DFT results

When a C atom (in a molecule with no bond to the surface; bonded to 4 C) of intact adsorbed tBuCOOH on SiO₂ (amorphous, 4.1 surface OH per nm²) (adsorbed at an areal density of 0.69/nm²) is calculated with PBEsol ΔSCF on r2SCAN+rVV10 geometries (remark: its lab check passed, but had no case like this; one small patch, and a learned potential made the glass; the surface is metastable, as it has a lower form), the C 1s core ionization energy (relative to the vacuum level of the surface with no adsorbate, calibrated using one experimental peak) is 291.03 eV. When the third intermediate in the aqueous cleavage of the Ge-Ge bond of GeF3-GeH3 (a cluster model of germanium) by F⁻ (3 further explicit waters, etchant at 1 mol/L, associative path; at this point: with the bond broken and a new group on the center) is calculated with B3LYP-D4/C-PCM, the Ge–Ge(leaving group) distance is 4.471 angstrom, the new Ge–O bond length is 1.784 angstrom and the angle between the newly formed bond and the leaving-group bond is 39 degrees. When the reaction Ru(EtCp)(dmpd) → Ru(dmpd)* + EtCp* (Ru(EtCp)(dmpd) = (2,4-dimethylpentadienyl)(ethylcyclopentadienyl)ruthenium) at a full inhibitor layer of butylphosphonic acid (bound by BuPO3H2 → PC4H10O3* + ½ H2; 5.6 per nm²) on TiN(100) (clean surface) (lateral cell area 1.78 nm², under 10 Pa of gas) is calculated with transition-state theory on rev-vdW-DF2//r2SCAN+rVV10 (remark: not checked against measurements; a surface atom is drawn up, over an unknown barrier; from a constrained structure, not a true saddle; its electronic state is in doubt; with estimated vibrations), the log10(k/s⁻¹) from the adsorbed state at 250 °C is -95.1. When the reaction MoO2Br2(g) + 3 SiH3CH3(g) → MoSi2(s) + SiBr2(g) + 2 CO(g) + 15/2 H2(g) + CH3(g) is calculated with ωB97M(2) with measured sublimation enthalpies and rev-vdW-DF2's formation energy of the solid (remark: the same calculation in ωB97M-V missed its lab check), the ΔH_298K for the reaction is 4.28 eV. When β-NbPt₃ (r2SCAN-relaxed structure, a < b < c) is calculated with PBEsol + Boltzmann transport with a constant mean free path (remark: the same calculation in r2SCAN missed its lab check; the mean Hall coefficient's sign depends on the scattering that is assumed; so anisotropic that a polycrystal's value can lie far from the mean), the ordinary ⟨R_H⟩ (295 K, B → 0, orientation average) is -4.40 ×10⁻¹⁰ m³/C. We ran r2SCAN on a Zn atom (bonded to 4 O; 2.90 Å from the defect) at interstitial H (charge +1; as a hydroxyl; nearest metals In at 2.6 Å, In at 2.7 Å, Zn at 2.9 Å, In at 3.2 Å and In at 3.3 Å) in amorphous In-Ga-Zn oxide (In:Ga:Zn = 4:2:3) (remark: not checked against measurements; a learned potential made the glass; without the cell's charged background, about 0.2 eV higher per unit of positive charge; with the core hole its sign may differ) and found that its initial-state zinc 1s core-electron binding energy minus its mean value in the film without defects is 0.14 eV and its initial-state ΔBE(Zn 1s) vs. the same atom without the defect is 0.54 eV. We ran ωB97M-V//ωB97X-D3(BJ) on dissociative ionization of gaseous Mo(C₆H₆)(CO)₂ to Mo(CO)₂⁺ + C₆H₆ + 2e⁻ by electron impact (remark: not checked against measurements; far from the other functionals) and found that its E_th (thermochemical, 0 K) is 9.58 eV. When interstitial H (charge -1; 9.1 Å into the Si from the interface; nearest its centre are H at 0.0 Å, Si at 1.7 Å and Si at 2.4 Å) in a stack of SiO2 on Si(001) (model 2) is calculated with PBEsol on HSE06 geometries (remark: atoms' shifts narrowly missed their lab check; one small model of the interface), the change in initial-state Si 2p binding energy caused by the defect at one atom 1.7 Å from its centre is -0.43 eV, the change in initial-state Si 2p binding energy caused by the defect at one atom 2.4 Å from its centre is -0.34 eV, the defect-induced initial-state Si 2p binding-energy shift averaged over 2 atoms 2.5 Å from the defect center is -0.35 eV, the defect-induced initial-state Si 2p binding-energy shift averaged over 3 atoms 2.6 Å from the defect center is -0.45 eV, the defect-induced initial-state Si 2p binding-energy shift averaged over 3 atoms 2.9 Å from the defect center is -0.29 eV and the change in initial-state Si 2p binding energy caused by the defect at one atom 4.2 Å from its centre is -0.52 eV.